With r2SCAN, we obtain for In2GaSb3 (Imm2) (remark: doubtful: the gap is so narrow that the bands may be crossed or inverted) a theoretical smallest direct gap of 0.046 eV.

With HSE06, we obtain for Ga5N2P3 (Imm2, No. 44) a theoretical smallest direct gap of 0.909 eV.

Calculations on YHfCoAs2 (P63mc) with HSE06 yield a theoretical smallest direct gap of 0.304 eV.

With PBEsol, we obtain for the (110) surface of Rb2MgCdF6 (Fm-3m) (9.0 Å film) a theoretical smallest direct gap of 2.929 eV.